Simulation summary

hexagonal AgAu3Pd3 (P63/m), Au_Pd^0 center, periodic cell with 28 atoms by r2SCAN meta-GGA -> average nearest-neighbor outward relaxation at the defect site 0.015 Å, maximum host-atom displacement Δr_max 0.040 Å
trigonal Co3Si2 (P-3m1), Sb_Si center, on 1 of 12 sublattice sites by PET-MAD-S 1.6 (machine-learned potential) -> energy of substitution 2.9 eV
monoclinic MgO2V (C2/m), Y_Mg center, on 1 of 8 sublattice sites by r2SCAN meta-GGA -> energy of substitution 1.5 eV
double perovskite strontium aluminum tantalate (Fm-3m), Bi_Sr center, on 1 of 8 sublattice sites by DFT (PBEsol) -> total spin magnetic moment of the cell 1 Bohr magnetons, maximum local spin moment 0.283 Bohr magnetons
monoclinic dinickel diphosphate(110) (C2/m), 14.9 Å thick film by sX-LDA (remark: not the ground state) -> computed band gap 5.7 eV
rhombohedral AgLa3Pd2 (R-3c) by SevenNet-0 (machine-learned potential) -> elastic stiffness constant C44 11.24 GPa, Hill-averaged Poisson ratio 0.421, longitudinal wave speed cL in a polycrystal 3.182 km s⁻¹, transverse wave speed cT in a polycrystalline solid 1.175 km s⁻¹, θD from the mean sound velocity 128.9 K
hexagonal Cr6Ge5NbSn (P-6m2) by MACE-MPA-0 (machine-learned potential) -> V/N 15 A^3/atom
tetragonal HfIn2Pd (P4/mmm), In_Pd^0 center, 32-atom supercell, referenced to the pure elements by DFT (PBEsol) -> formation energy E_f 2.1 eV
SnCl2 (C2/m), neutral Cl vacancy (site 2 of 3), 27-atom cell, Cl-rich by r2SCAN meta-GGA (remark: doubtful: it includes the strain energy of another functional's geometry) -> formation energy E_f 2.8 eV
tetragonal Ru2Ta3W(101) (P4/mmm), 9.0 Å thick film by r2SCAN meta-GGA -> average distance from each atom to its closest neighbor 2.628 Å, film thickness (nucleus to nucleus) 7.697 Å, minimum distance between any two atoms 2.499 Å
trigonal F6KRbTe (P3), Xe_i^0 center, periodic cell with 27 atoms by HSE06 hybrid DFT -> computed largest gap near EF 6.176 eV, computed energy separation between the highest filled and lowest empty states 6.176 eV
monoclinic N5Sc4Y (C2/m) by MACE-MPA-0 (machine-learned potential) -> VRH shear modulus G 148.1 GPa, Young's modulus (Voigt–Reuss–Hill average) 348.4 GPa, Hill-averaged Poisson ratio 0.176, longitudinal wave speed cL in a polycrystal 9.049 km s⁻¹, transverse wave speed cT in a polycrystalline solid 5.675 km s⁻¹, θD from the mean sound velocity 807.5 K
trigonal CoO6PbRu (P312) by DFT (PBEsol) -> density of states within about 0.4 eV of the Fermi energy 0.557 states/eV per atom, spin polarization ratio near the Fermi energy 12.34 %, maximum local spin moment 0.538 Bohr magnetons
monoclinic Bi2O5Sr2 (P21/m), Ge_Bi center (site 2 of 2), on 1 of 8 sublattice sites by MACE-MPA-0+D3(BJ) (machine-learned potential) -> energy of substitution -0.6 eV
cubic PoRa (Fm-3m), Pb_Ra center, on 1 of 16 sublattice sites by r2SCAN meta-GGA -> computed largest gap near EF 2.126 eV, computed energy separation between the highest filled and lowest empty states 2.126 eV
tetragonal AlO2SY (P4mm) by DFT (PBEsol) -> computed largest gap near EF 3.398 eV, computed energy separation between the highest filled and lowest empty states 3.398 eV
monoclinic dicadmium stannate(110) (C2/m), 12.5 Å thick film by HSE06 hybrid DFT -> E_vac − E_CBM 4.9 eV
KP (P212121), (100) surface, 15.0 Å film by r2SCAN meta-GGA -> surface energy σ 0.4 J/m2
hexagonal Al2Pt3(0001) (P63/mmc), 13.0 Å thick film by PET-OMat-S (machine-learned potential) -> surface energy σ 0.8 J/m2
rhombohedral Bi2GeMnS6 (R3), Cd_Bi center (site 1 of 2), on 1 of 6 sublattice sites by r²SCAN+rVV10 (remark: not the ground state; doubtful: the moment doesn't fit the electron count, so bands are partly filled on this k-mesh) -> total spin magnetic moment of the cell 10.41 Bohr magnetons, maximum local spin moment 4.129 Bohr magnetons
orthorhombic Br2Li5N(010) (Immm), 14.9 Å thick film by HSE06 hybrid DFT -> IP 3.6 eV
rhombohedral ordered YGa1.5Al1.5 (R-3m) by r2SCAN meta-GGA -> density of states within about 0.4 eV of the Fermi energy 0.331 states/eV per atom
Pd2Au8Al (P-1), neutral Au vacancy (site 1 of 4), 33-atom cell by r2SCAN meta-GGA -> average nearest-neighbor outward relaxation at the defect site -0.065 Å, maximum host-atom displacement Δr_max 0.148 Å
trigonal GeHgSe (P3m1) by rVV10 -> density of states within about 0.4 eV of the Fermi energy 0.210 states/eV per atom
Co5Ni2, (001) slab, ~11 Å slab cut parallel to the {210} planes of the cubic parent structure by AM05 -> vacuum work function 3.9 eV
2H-CuAlO2 (P63/mmc), (10-10) surface, 12.3 Å film by r2SCAN meta-GGA -> E_vac − E_CBM 3.1 eV
orthorhombic AlTaW2 (Immm) by HISS (remark: doubtful: it relaxed to a cell whose proportions differ from the given one's by over 8%) -> density of states within about 0.4 eV of the Fermi energy 0.387 states/eV per atom
ScHfCo2 (P4/mmm), (110) surface, 8.8 Å film by DFT (PBEsol) -> surface energy σ 1.9 J/m2
tetragonal Al3RhRu2 (P4/mmm), Au_Rh center, on 1 of 4 sublattice sites by MACE-MPA-0 (machine-learned potential) -> energy of substitution 1.2 eV
monoclinic lutetium orthotantalate (C2/m) by r²SCAN+rVV10 -> formation energy per atom -3.5 eV/atom
rhombohedral Al4O12Zr3 (R-3) by rigid-ion Morse (force field) -> B0 257 GPa
monoclinic NiSi2Zr2(010) (C2/m), 5.8 Å thick film by r2SCAN meta-GGA -> average distance from each atom to its closest neighbor 2.457 Å, film thickness (nucleus to nucleus) 4.137 Å, minimum distance between any two atoms 2.183 Å